Computed values

GaGeS$_{3}$ (space group P-31m); rev-vdW-DF2; lowest optical phonon at the zone centre (negative if imaginary) 74.29 cm⁻¹
ordered Cd$_{0.5}$Hg$_{0.25}$Zn$_{0.25}$Te (space group Cm), [001]–[010] shear strain: +4.5%; B1WC; theoretical band gap 0.97 eV
La$_{6}$FeCoC$_{8}$ (space group P-1); PBEsol; volume 16.4 Å³/atom
RbZrBr3 (space group P63/mmc), on the lattice of RbTiBr3; MN15-L; theoretical band gap 0.00 eV
SnGe$_{2}$S$_{3}$ (space group P2$_{1}$/m); r2SCAN+rVV10 (remark: doubtful: the gap is so narrow that the bands may be inverted); mean electron mass 0.17 m_e
Fe5Co2Ni (space group Cmm2), -1% uniaxial strain along [100]; r2SCAN; density of states within about 0.2 eV of the Fermi level 0.673 states/eV per atom; spin polarisation near the Fermi level -60.87 %; largest spin moment on one atom 2.725 μB
Sc$_{3}$Hf$_{2}$TiIr$_{6}$ (space group Cmmm); r2SCAN; theoretical band gap 0.00 eV
Sc$_{5}$Ga$_{4}$ (space group C2/m); GAM; volume 19.8 Å³/atom
VPt$_{3}$ (space group Pmmn); r2SCAN; density 18.03 g/cm³; mean distance to the nearest neighbour 2.701 Å; lattice constant a 4.463 Å; lattice constant b 5.483 Å; lattice constant c 4.789 Å; mean distance from the V site to its 12 nearest neighbours 2.741 Å
MoP2 (space group Cmc21); r2SCAN; volume 14.8 Å³/atom
ordered Mo$_{0.25}$W$_{0.75}$S$_{1.75}$Te$_{0.25}$ (space group P3m1); r2SCAN+D3(BJ); shear modulus (Hill average) 42.77 GPa; Young's modulus (Hill average) 103.5 GPa; elastic constant C11 237.3 GPa; elastic constant C12 53.19 GPa; elastic constant C13 10.21 GPa
Ti$_{4}$Pt$_{7}$Ge$_{6}$ (space group Im-3m), pressure: 2.5 GPa; r2SCAN; theoretical band gap 0.00 eV